DFT results

compound & symmetry & method & result & expt. \\
\hline
Ca$_{3}$C$_{3}$Se & Cmmm, No. 65 & r2SCAN meta-GGA & m$_{e}$* along b 0.22 mₑ; electron effective mass along the c axis 0.81 mₑ; m$_{e}$* along a 1.3 mₑ & - \\
iridium(IV) selenide (IrSe$_{2}$) & P$\bar{1}$, No. 2 & r²SCAN+rVV10 & electron effective mass m$_{e}$* at 17° to [1$\bar{1}$0] 1.0 mₑ; effective mass of electrons at an angle of 23° to the normal of the (100) plane 1.7 mₑ; electron effective mass at 13° from the normal to the ab plane 2.0 mₑ & - \\
KCe(NH2)4 & C2/c & r2SCAN meta-GGA & m$_{e}$* along b 0.53 mₑ; m$_{e}$* (4° from [100]) 0.56 mₑ; electron effective mass at 4° from the normal to the ab plane 0.59 mₑ & - \\
C$_{7}$H$_{9}$FO$_{2}$ & C2/c, No. 15 & r²SCAN+rVV10 & m$_{e}$* along a 1.3 mₑ; m$_{e}$* along b 1.8 mₑ & - \\
C$_{12}$H$_{12}$CuN$_{8}$ & P$\bar{1}$, No. 2 & r²SCAN+rVV10 & electron effective mass m$_{e}$* at 14° from c 6.8 mₑ; electron effective mass m$_{e}$* at 16° to [111] 27 mₑ & - \\
AgCuFeF$_{6}$ & C2/c, No. 15 & r²SCAN+U & electron effective mass along [101] 15 mₑ & - \\
h-lutetium manganite & P6$_{3}$cm, No. 185 & r²SCAN+U & m$_{e}$* (∥ ab) 0.75 mₑ; electron effective mass along the c axis 9.4 mₑ & - \\
C3H7CdNO6 & Pna21 & r²SCAN+rVV10 & m$_{e}$* along b 14 mₑ; electron effective mass along the c axis 14 mₑ; m$_{e}$* along a 25 mₑ & - \\
Ca$_{3}$Cu$_{3}$(AsO$_{4}$)$_{4}$ & P2$_{1}$/c, No. 14 & r2SCAN meta-GGA & m$_{e}$* along b 4.7 mₑ; electron effective mass at 7° from the normal to the ab plane 48 mₑ & - \\
Ge(IO3)4 & P-1 & r²SCAN+rVV10 & electron effective mass at 7° from the normal to the ab plane 0.79 mₑ; electron effective mass m$_{e}$* at 8° to [110] 1.3 mₑ; electron effective mass m$_{e}$* at 10° to [1$\bar{1}$0] 2.2 mₑ & - \\
AgK2RbF6 & P2_1/c & r2SCAN meta-GGA & m$_{e}$* along b 9.6 mₑ; m$_{e}$* along a 12 mₑ & - \\
K$_{2}$RhAgH$_{6}$ & P$\bar{3}$m1, No. 164 & r2SCAN meta-GGA & m$_{e}$* (∥ ab) 0.84 mₑ; electron effective mass along the c axis 0.47 mₑ & - \\
CuICl & P$\bar{1}$, No. 2 & r²SCAN+rVV10 & electron effective mass along [1$\bar{1}$0] 0.66 mₑ; electron effective mass m$_{e}$* at 21° to [101] 1.9 mₑ; electron effective mass m$_{e}$* at 30° to [11$\bar{1}$] 19 mₑ & - \\
SrGeV2O8 & C2/m & r2SCAN meta-GGA & m$_{e}$* along b 1.5 mₑ; m$_{e}$* (3° from [100]) 5.1 mₑ; electron effective mass at 3° from the normal to the ab plane 21 mₑ & - \\
scheelite RbRuO$_{4}$ & - & r2SCAN meta-GGA & m$_{e}$* (∥ ab) 4.5 mₑ & - \\
CsKO & R3m, No. 160 & r²SCAN+rVV10 & m$_{e}$* (∥ ab) 0.37 mₑ; electron effective mass along the c axis 0.44 mₑ & - \\
RbLaZnBr$_{6}$ & P$\bar{3}$1c, No. 163 & r²SCAN+rVV10 & m$_{e}$* (∥ ab) 1.1 mₑ; electron effective mass along the c axis 28 mₑ & - \\
RbLiMgBr$_{4}$ & P2$_{1}$/m, No. 11 & r²SCAN+rVV10 & electron effective mass m$_{e}$* at 2° to [101] 0.35 mₑ; m$_{e}$* along b 0.37 mₑ; electron effective mass m$_{e}$* at 16° to [10$\bar{1}$] 0.38 mₑ & - \\
AuTeCl$_{7}$ & P$\bar{1}$, No. 2 & r²SCAN+rVV10 & m$_{e}$* along a 0.59 mₑ; electron effective mass along [01$\bar{1}$] 4.0 mₑ & - \\
CoAl$_{2}$Cr$_{3}$S$_{8}$ & R3m, No. 160 & r2SCAN meta-GGA & m$_{e}$* (∥ ab) 1.1 mₑ; electron effective mass along the c axis 9.6 mₑ & - \\
silicon(IV) oxide (SiO$_{2}$) & P2$_{1}$/c, No. 14 & r2SCAN meta-GGA & effective mass of electrons at an angle of 9° to the normal of the (100) plane 0.54 mₑ; m$_{e}$* along b 0.54 mₑ; electron effective mass m$_{e}$* at 9° from c 0.55 mₑ & SiO2 (amorphous): electron mass 0.5 m_e (film, tunnelling effective mass, thermally grown thin oxide, Fowler-Nordheim tunnelling) \\
KCdRuCl6 & P312 & r²SCAN+rVV10 & m$_{e}$* (∥ ab) 6.4 mₑ; electron effective mass along the c axis 43 mₑ & - \\
MnFe3(PO4)4 & Pmn21 & r²SCAN+U & m$_{e}$* along b 6.3 mₑ; m$_{e}$* along a 21 mₑ & - \\
Rb$_{3}$CePm$_{2}$S$_{6}$ & C2/m, No. 12 & r²SCAN+rVV10 & m$_{e}$* along b 0.65 mₑ; m$_{e}$* along a 0.65 mₑ; electron effective mass perpendicular to the ab plane 0.73 mₑ & - \\